Computed values

gaseous ZrMe, name: methylzirconium | ωB97X-D3(BJ) (remark: a ground state's spin is unsure) | net atomic charge of zirconium in the Hirshfeld scheme: 0.19 e | Hirshfeld (stockholder) charge of the coordinated methyl group: -0.19 e | Zr Hirshfeld spin population: 0.99 | integrated Hirshfeld spin density on the methyl group: 0.01